Task: estimate the optB88-vdW//rev-vdW-DF2 result for the reaction Ir(CH2CHCH2)2* → Ir(CH2CHCH2)(CH2CHCH)* + H* on Ir(211) (remark: this method puts whole depositions too far uphill).
Answer: reaction energy with each species adsorbed separately -0.29 eV

Q: What does rev-vdW-DF2//r2SCAN+rVV10 give for the reaction O-H* + O-AlCl2* → (O)2AlCl* + HCl (later ligand exchange; following O-H* + AlCl3 → O-AlCl2* + HCl; the grafted Al is bonded to one O and two OH of the surface) on hydroxylated α-Al2O3(0001), with 15.3 bridging OH per nm² (1.37 nm² cell) (remark: not checked against measurements)?
A: The reaction energy to the separated products is 0.79 eV, the ΔEr at the best site identified, products at infinite separation is 0.71 eV, the ΔE(ads. products), pre-desorption reaction energy is 0.38 eV and the product desorption energy is 0.41 eV.

Task: estimate the rev-vdW-DF2//r2SCAN+rVV10 result for the reaction Si-H* + hexyne → Si-(hexyne·H)* (hexyne = 3-hexyne) on H-terminated Si(100)-(2×1), one H per surface dimer atom (surface cell area 1.18 nm²) (remark: not checked against measurements).
Answer: reaction energy to the adsorbed products, relative to the separated reactants -2.04 eV

Q: What does rev-vdW-DF2 give for the elementary step cyclo[C(C(CH)(CH₂))CH(O)CHC(C)CHCH]* + O* -> cyclo[C(C(C)(CH₂))CH(O)CHC(C)CHCH]* + OH* on the Ru(0001) surface (remark: not checked against measurements)?
A: The reaction energy with each species adsorbed separately is 0.47 eV.